DFT results

compound  space group  method  remark  mean Ga–neighbor distance (8 nearest neighbors) [Å]
Sc₂Cu₄Al₅Ga  Cmmm  r²SCAN  -  2.548
Li8Rh4Al3Ga  P-43m  r²SCAN  doubtful: two programs disagree under PBEsol  2.561
Ir₆Zn₃AlGa₂  Cmmm  r²SCAN  -  2.587